{"compound": "Au₄HfMn", "space_group": "P4/mmm", "method": "MACE-MPA-0 (machine-learned potential)", "softest optical mode frequency at q = 0 (negative if unstable) [cm⁻¹]": 59.95}
{"compound": "CsI2", "space_group": "C2/m", "system": "+1% biaxial strain in the (100) plane", "method": "DFT-PBEsol", "softest optical mode frequency at q = 0 (negative if unstable) [cm⁻¹]": 10.69, "direction-averaged optical dielectric constant": 4.516, "long-wavelength index of refraction (isotropic average)": 2.125}
{"compound": "AuCaSiZn₂", "space_group": "I4mm", "method": "MACE-MPA-0 (machine-learned potential)", "softest optical mode frequency at q = 0 (negative if unstable) [cm⁻¹]": 76.53}
{"compound": "P₄Sc₃V", "space_group": "P3m1", "method": "DFT (r2SCAN)", "softest optical mode frequency at q = 0 (negative if unstable) [cm⁻¹]": 120.1}